DFT results

Cs4Na2Li2TeSe3 (Fmm2) by r²SCAN+D3(BJ) (remark: doubtful: it includes the strain energy of another functional's geometry) → energy of mixing ΔE_mix (reference states: Cs2NaLiTe2 and Cs2NaLiSe2, both in space group P-4m2) 9.856 meV atom⁻¹